DFT results

According to r²SCAN, NiTm3Si3 [C2/m, No. 12] has a bulk modulus of 109 GPa.
According to r²SCAN, Mn5Fe5Ga2 [C2/m] has a formation energy of 0.0 eV/atom.
According to Boltzmann equation in r2SCAN, AlNaK2P2 [Ibam, No. 72] has a share of the lattice thermal conductivity that is tunnelling between modes at 300 K by the Boltzmann equation in r2SCAN of 5.69 %, a ratio of the best direction's lattice thermal conductivity to the worst's at 300 K by the Boltzmann equation in r2SCAN of 2.33, a lattice thermal conductivity in its worst direction at 300 K by the Boltzmann equation in r2SCAN of 1.65 W/(m K), a mean width of the phonons, as a share of their frequency, at 300 K by the Boltzmann equation in r2SCAN of 1.85 % and a mean lattice thermal conductivity in r2SCAN at 300 K of 2.7 W/(m K).
At the r²SCAN level, LiBC4N4 [P-43m, No. 215] shows a volume of 17 Å³/atom.
At the r²SCAN level, the (11-20) surface of LaPd5 [P6/mmm] shows a surface energy of 1.4 J/m2.
According to HSE06+D3, Sc2Sr3O5Br2 [I4/mmm, No. 139] has a magnetic moment of 0.0 μB/atom.
At the r2SCAN+U level, Sr2Ni(SeO3)3 [P-1] (remark: without scattering by spins) shows a lattice thermal conductivity along a at 300 K by the Boltzmann equation in r2SCAN+U of 1.19 W/(m K), a lattice thermal conductivity along b at 300 K by the Boltzmann equation in r2SCAN+U of 1.13 W/(m K), a lattice thermal conductivity along c at 300 K by the Boltzmann equation in r2SCAN+U of 1.39 W/(m K), a lattice thermal conductivity in its best direction at 300 K by the Boltzmann equation in r2SCAN+U of 1.39 W/(m K) and a mean lattice thermal conductivity with one isotope of each element at 300 K by the Boltzmann equation in r2SCAN+U of 1.23 W/(m K).
At the HSE06 level, BeZn3Te4 [P-43m, No. 215] shows a calculated least direct gap of 2.73 eV and a calculated band gap with spin-orbit coupling of 2.42 eV.
At the r2SCAN, from the optical spectrum level, H-phase Ti2CS shows a plasma energy of the free electrons of 2.73 eV.
At the AMSET without the carriers' screening of phonons (r2SCAN's bands fitted to HSE06's, with spin-orbit coupling) level, ZrS2 [P-3m1, No. 164] shows a mobility of electrons at 900 K by AMSET of 6 cm²/(V s), a peak power factor with electrons at 900 K by AMSET of 23.5 μW/(cm K²), a Seebeck coefficient with 10¹⁹ electrons per cm³ at 900 K by AMSET of -542 μV/K, a peak figure of merit with electrons at 900 K for an assumed lattice of 1.05, a mobility of electrons at 900 K by AMSET along the second-best axis of 8 cm²/(V s) and a rate at which polar phonons scatter electrons in the pure crystal at 900 K of 398.3 per ps.
At the r²SCAN level, the (11-22) surface plane of Y5Ge3 [P63/mcm, No. 193] shows a work function of 3.2 eV.
At the r²SCAN level, the (010) surface plane of Sn2InY [Cmmm, No. 65] shows a work function of 4.4 eV.